Sb monomer on Al(110) / transition-state theory on r2SCAN+rVV10 (remark: this method missed its lab check on barriers) / surface-diffusion hop rate per path, lowest-barrier direction, 25 °C: 0.43 s⁻¹ / surface-diffusion hop rate per path, lowest-barrier direction, 100 °C: 130 s⁻¹ / surface-diffusion hop rate per path, lowest-barrier direction, 250 °C: 90000 s⁻¹ / surface-diffusion hop rate per path, lowest-barrier direction, 400 °C: 3.3e+06 s⁻¹
single S adatom on bare CoSi2(111), ending in a Si-Co-Si trilayer / transition-state theory on rev-vdW-DF2 with r2SCAN+rVV10's prefactor (remark: the same calculation in r2SCAN+rVV10 missed its lab check on barriers) / surface-diffusion hop rate per path, lowest-barrier direction, 25 °C: 1.7e+06 s⁻¹ / surface-diffusion hop rate per path, lowest-barrier direction, 100 °C: 3.2e+07 s⁻¹ / surface-diffusion hop rate per path, lowest-barrier direction, 250 °C: 8.9e+08 s⁻¹ / surface-diffusion hop rate per path, lowest-barrier direction, 400 °C: 5.6e+09 s⁻¹
a single Ni adatom on bare MgO(100) / transition-state theory on r2SCAN+rVV10 (remark: this method missed its lab check on barriers; the search for paths was incomplete; assumes that the spin changes freely along the path) / surface-diffusion hop rate per path, lowest-barrier direction, 25 °C: 3.9e+06 s⁻¹ / surface-diffusion hop rate per path, lowest-barrier direction, 100 °C: 5.3e+07 s⁻¹ / surface-diffusion hop rate per path, lowest-barrier direction, 250 °C: 1.1e+09 s⁻¹ / surface-diffusion hop rate per path, lowest-barrier direction, 400 °C: 5.6e+09 s⁻¹
Ta/1T-HfS<sub>2</sub> monolayer (single adatom) / transition-state theory on rev-vdW-DF2 with r2SCAN+rVV10's prefactor (remark: the same calculation in r2SCAN+rVV10 missed its lab check on barriers) / surface-diffusion hop rate per path, lowest-barrier direction, 25 °C: 0.00021 s⁻¹ / surface-diffusion hop rate per path, lowest-barrier direction, 100 °C: 0.40 s⁻¹ / surface-diffusion hop rate per path, lowest-barrier direction, 250 °C: 2100 s⁻¹ / surface-diffusion hop rate per path, lowest-barrier direction, 400 °C: 250000 s⁻¹
single Al adatom on monolayer h-BN under 1.5% of biaxial tension / transition-state theory on HSE06//r2SCAN+rVV10 with r2SCAN+rVV10's prefactor (remark: the same calculation in r2SCAN+rVV10 missed its lab check on barriers; only a scale, as the barrier is under 3 kT) / surface-diffusion hop rate per path, lowest-barrier direction, 25 °C: 1.5e+12 s⁻¹ / surface-diffusion hop rate per path, lowest-barrier direction, 100 °C: 1.7e+12 s⁻¹ / surface-diffusion hop rate per path, lowest-barrier direction, 250 °C: 2e+12 s⁻¹ / surface-diffusion hop rate per path, lowest-barrier direction, 400 °C: 2.1e+12 s⁻¹
Cr monomer on Ir(100) / transition-state theory on r2SCAN+rVV10 (remark: this method missed its lab check on barriers; functionals disagree on its spin) / surface-diffusion hop rate per path, lowest-barrier direction, 25 °C: 0.37 s⁻¹ / surface-diffusion hop rate per path, lowest-barrier direction, 100 °C: 150 s⁻¹ / surface-diffusion hop rate per path, lowest-barrier direction, 250 °C: 150000 s⁻¹ / surface-diffusion hop rate per path, lowest-barrier direction, 400 °C: 7e+06 s⁻¹
lone Mo atom adsorbed on Au(111) with both in-plane lattice constants expanded by 3% / transition-state theory on RPBE with r2SCAN+rVV10's prefactor (remark: not checked against measurements; a lower route may have been missed; a lower site may have been missed; the adatom is metastable, as it's lower once it enters or rearranges the surface; functionals disagree on its spin) / surface-diffusion hop rate per path, lowest-barrier direction, 25 °C: 9.8 s⁻¹ / surface-diffusion hop rate per path, lowest-barrier direction, 100 °C: 1900 s⁻¹ / surface-diffusion hop rate per path, lowest-barrier direction, 250 °C: 770000 s⁻¹ / surface-diffusion hop rate per path, lowest-barrier direction, 400 °C: 2.1e+07 s⁻¹
a single Na adatom on Rh(100) / transition-state theory on PBEsol with r2SCAN+rVV10's prefactor (remark: the same calculation in r2SCAN+rVV10 missed its lab check on barriers; only a scale, as the barrier is under 3 kT) / surface-diffusion hop rate per path, lowest-barrier direction, 250 °C: 1.5e+11 s⁻¹ / surface-diffusion hop rate per path, lowest-barrier direction, 400 °C: 2.7e+11 s⁻¹
single adatom of Ti on a one-layer-thick WSe<sub>2</sub> sheet / transition-state theory on HSE06//r2SCAN+rVV10 with r2SCAN+rVV10's prefactor (remark: the same calculation in r2SCAN+rVV10 missed its lab check on barriers) / surface-diffusion hop rate per path, lowest-barrier direction, 25 °C: 3.6e+09 s⁻¹ / surface-diffusion hop rate per path, lowest-barrier direction, 100 °C: 1.8e+10 s⁻¹ / surface-diffusion hop rate per path, lowest-barrier direction, 250 °C: 1.2e+11 s⁻¹ / surface-diffusion hop rate per path, lowest-barrier direction, 400 °C: 3.2e+11 s⁻¹
single W adatom on one layer of pseudomorphic Rh on Cu(111) / transition-state theory on PBEsol (remark: not checked against measurements; the added element's arrangement is assumed; the prefactor is assumed, and may be tenfold off) / surface-diffusion hop rate per path, lowest-barrier direction, 25 °C: 7.2e+07 s⁻¹ / surface-diffusion hop rate per path, lowest-barrier direction, 100 °C: 8.9e+08 s⁻¹ / surface-diffusion hop rate per path, lowest-barrier direction, 250 °C: 1.7e+10 s⁻¹ / surface-diffusion hop rate per path, lowest-barrier direction, 400 °C: 9.1e+10 s⁻¹
Al monomer on Ag(100) / transition-state theory on r2SCAN+rVV10 (remark: this method missed its lab check on barriers) / surface-diffusion hop rate per path, lowest-barrier direction, 25 °C: 810 s⁻¹ / surface-diffusion hop rate per path, lowest-barrier direction, 100 °C: 78000 s⁻¹ / surface-diffusion hop rate per path, lowest-barrier direction, 250 °C: 1.4e+07 s⁻¹ / surface-diffusion hop rate per path, lowest-barrier direction, 400 °C: 2.6e+08 s⁻¹
B monomer on W(110) / transition-state theory on r2SCAN+rVV10 (remark: this method missed its lab check on barriers) / surface-diffusion hop rate per path, lowest-barrier direction, 25 °C: 6.3e-08 s⁻¹ / surface-diffusion hop rate per path, lowest-barrier direction, 100 °C: 0.00069 s⁻¹ / surface-diffusion hop rate per path, lowest-barrier direction, 250 °C: 28 s⁻¹ / surface-diffusion hop rate per path, lowest-barrier direction, 400 °C: 10000 s⁻¹
isolated In adatom on the clean (001) surface of tetragonal β-Mo<sub>2</sub>N-type W<sub>2</sub>N / transition-state theory on r2SCAN+rVV10 with rev-vdW-DF2's prefactor (remark: this method missed its lab check on barriers; the slab's magnetism may be an artefact; the surface is metastable, as it has a lower form) / surface-diffusion hop rate per path, lowest-barrier direction, 25 °C: 1.6 s⁻¹ / surface-diffusion hop rate per path, lowest-barrier direction, 100 °C: 470 s⁻¹ / surface-diffusion hop rate per path, lowest-barrier direction, 250 °C: 320000 s⁻¹ / surface-diffusion hop rate per path, lowest-barrier direction, 400 °C: 1.2e+07 s⁻¹
individual antimony atom adsorbed on Si(111) whose outermost atoms are each terminated by one hydrogen atom / transition-state theory on rev-vdW-DF2 (remark: the same calculation in r2SCAN+rVV10 missed its lab check on barriers; the search for paths was incomplete; it has partly or wholly broken a bond of the surface; the prefactor is assumed, and may be tenfold off) / surface-diffusion hop rate per path, lowest-barrier direction, 25 °C: 2.1e-13 s⁻¹ / surface-diffusion hop rate per path, lowest-barrier direction, 100 °C: 3.4e-08 s⁻¹ / surface-diffusion hop rate per path, lowest-barrier direction, 250 °C: 0.033 s⁻¹ / surface-diffusion hop rate per path, lowest-barrier direction, 400 °C: 73 s⁻¹
Nb monomer on Zr(0001) / transition-state theory on RPBE with PBEsol's prefactor (remark: the same calculation in r2SCAN+rVV10 missed its lab check on barriers; the slab's magnetism may be an artefact) / surface-diffusion hop rate per path, lowest-barrier direction, 25 °C: 1.4e+10 s⁻¹ / surface-diffusion hop rate per path, lowest-barrier direction, 100 °C: 3.4e+10 s⁻¹
Hf monomer on Mg(0001) / transition-state theory on r2SCAN+rVV10 (remark: this method missed its lab check on barriers; the adatom is partly embedded, or the surface buckles under it; only a scale, as the barrier is under 3 kT) / surface-diffusion hop rate per path, lowest-barrier direction, 25 °C: 8.7e+10 s⁻¹ / surface-diffusion hop rate per path, lowest-barrier direction, 100 °C: 1.5e+11 s⁻¹ / surface-diffusion hop rate per path, lowest-barrier direction, 250 °C: 2.6e+11 s⁻¹ / surface-diffusion hop rate per path, lowest-barrier direction, 400 °C: 3.6e+11 s⁻¹
a single Ga adatom on Co(0001) / transition-state theory on RPBE (remark: the same calculation in r2SCAN+rVV10 missed its lab check on barriers; only a scale, as the barrier is under 3 kT) / surface-diffusion hop rate per path, lowest-barrier direction, 25 °C: 2.3e+11 s⁻¹ / surface-diffusion hop rate per path, lowest-barrier direction, 100 °C: 3.2e+11 s⁻¹ / surface-diffusion hop rate per path, lowest-barrier direction, 250 °C: 4.6e+11 s⁻¹ / surface-diffusion hop rate per path, lowest-barrier direction, 400 °C: 5.6e+11 s⁻¹
single adatom of Cl on a one-layer-thick MoTe<sub>2</sub> sheet / transition-state theory on r2SCAN+rVV10 (remark: this method missed its lab check on barriers; only a scale, as the barrier is under 3 kT) / surface-diffusion hop rate per path, lowest-barrier direction, 250 °C: 1.4e+11 s⁻¹ / surface-diffusion hop rate per path, lowest-barrier direction, 400 °C: 2.6e+11 s⁻¹
a single Ag adatom on Pt(111) under 1.5% of biaxial compression / transition-state theory on RPBE with r2SCAN+rVV10's prefactor (remark: not checked against measurements) / surface-diffusion hop rate per path, lowest-barrier direction, 25 °C: 4.5e+10 s⁻¹
lone Si adatom on W-terminated WC(0001) with nothing else adsorbed / transition-state theory on rev-vdW-DF2 with r2SCAN+rVV10's prefactor (remark: the same calculation in r2SCAN+rVV10 missed its lab check on barriers) / surface-diffusion hop rate per path, lowest-barrier direction, 25 °C: 400000 s⁻¹ / surface-diffusion hop rate per path, lowest-barrier direction, 100 °C: 1e+07 s⁻¹ / surface-diffusion hop rate per path, lowest-barrier direction, 250 °C: 4.1e+08 s⁻¹ / surface-diffusion hop rate per path, lowest-barrier direction, 400 °C: 3.2e+09 s⁻¹
single W adatom on one layer of pseudomorphic Mo on Ta(110) / transition-state theory on r2SCAN+rVV10 (remark: not checked against measurements; the added element's arrangement is assumed) / surface-diffusion hop rate per path, lowest-barrier direction, 25 °C: 0.093 s⁻¹ / surface-diffusion hop rate per path, lowest-barrier direction, 100 °C: 37 s⁻¹ / surface-diffusion hop rate per path, lowest-barrier direction, 250 °C: 34000 s⁻¹ / surface-diffusion hop rate per path, lowest-barrier direction, 400 °C: 1.5e+06 s⁻¹
O monomer on Ru(10-10) / transition-state theory on PBEsol (remark: the same calculation in r2SCAN+rVV10 missed its lab check on barriers) / surface-diffusion hop rate per path, lowest-barrier direction, 25 °C: 64000 s⁻¹ / surface-diffusion hop rate per path, lowest-barrier direction, 100 °C: 2.7e+06 s⁻¹ / surface-diffusion hop rate per path, lowest-barrier direction, 250 °C: 2e+08 s⁻¹ / surface-diffusion hop rate per path, lowest-barrier direction, 400 °C: 2.1e+09 s⁻¹
a single Sb adatom on bare cubic TaN(100), distorted / transition-state theory on RPBE with rev-vdW-DF2's prefactor (remark: the same calculation in r2SCAN+rVV10 missed its lab check on barriers; the saddle is unconfirmed; a soft, vacancy-free slab, unlike the real crystal) / surface-diffusion hop rate per path, lowest-barrier direction, 25 °C: 2.9e+07 s⁻¹ / surface-diffusion hop rate per path, lowest-barrier direction, 100 °C: 2.5e+08 s⁻¹ / surface-diffusion hop rate per path, lowest-barrier direction, 250 °C: 2.9e+09 s⁻¹ / surface-diffusion hop rate per path, lowest-barrier direction, 400 °C: 1.1e+10 s⁻¹
P monomer on Nb(110) / transition-state theory on r2SCAN+rVV10 (remark: this method missed its lab check on barriers) / surface-diffusion hop rate per path, lowest-barrier direction, 25 °C: 280 s⁻¹ / surface-diffusion hop rate per path, lowest-barrier direction, 100 °C: 31000 s⁻¹ / surface-diffusion hop rate per path, lowest-barrier direction, 250 °C: 6.6e+06 s⁻¹ / surface-diffusion hop rate per path, lowest-barrier direction, 400 °C: 1.3e+08 s⁻¹
Na/1T-PtSe<sub>2</sub> monolayer (single adatom) / transition-state theory on r2SCAN+rVV10 (remark: this method missed its lab check on barriers; may depend on the cell and k-mesh) / surface-diffusion hop rate per path, lowest-barrier direction, 25 °C: 3.2e+10 s⁻¹ / surface-diffusion hop rate per path, lowest-barrier direction, 100 °C: 7.7e+10 s⁻¹
Ir/1T-ZrS<sub>2</sub> monolayer (single adatom) / transition-state theory on r2SCAN+rVV10 (remark: this method missed its lab check on barriers; the search for paths was incomplete; the prefactor is assumed, and may be tenfold off) / surface-diffusion hop rate per path, lowest-barrier direction, 25 °C: 7400 s⁻¹ / surface-diffusion hop rate per path, lowest-barrier direction, 100 °C: 570000 s⁻¹ / surface-diffusion hop rate per path, lowest-barrier direction, 250 °C: 8.9e+07 s⁻¹ / surface-diffusion hop rate per path, lowest-barrier direction, 400 °C: 1.6e+09 s⁻¹
Cr monomer on bare RuAl(110) / transition-state theory on r2SCAN+rVV10 with rev-vdW-DF2's prefactor (remark: this method missed its lab check on barriers; the program warned about an electronic state; the slab's magnetism may be an artefact) / surface-diffusion hop rate per path, lowest-barrier direction, 25 °C: 260 s⁻¹ / surface-diffusion hop rate per path, lowest-barrier direction, 100 °C: 31000 s⁻¹ / surface-diffusion hop rate per path, lowest-barrier direction, 250 °C: 7.3e+06 s⁻¹ / surface-diffusion hop rate per path, lowest-barrier direction, 400 °C: 1.5e+08 s⁻¹